First-principles data

According to HSE06-D3(BJ)//r2SCAN+rVV10, the reaction Si-H* + SiMe3(NHSiMe3) → Si-SiMe3* + SiMe3(NH2) (ligand exchange on a hydrogen-ended surface) on Si(100)-(2×1):H (one H per dimer atom) (slab area 1.18 nm² per cell) (remark: its k-points omit Γ, so the gap may be too wide) has a slab LUMO energy relative to vacuum after the reaction step (any gaseous product removed) of -3.09 eV.